Simulation summary

When Ba2ZnAl (space group Imm2) is calculated with MACE-MPA-0 (machine-learned potential), the bulk modulus is 25 GPa. When CdHgSe2 (space group P4/mmm) is calculated with LDA, the θD from the mean sound velocity is 228.4 K.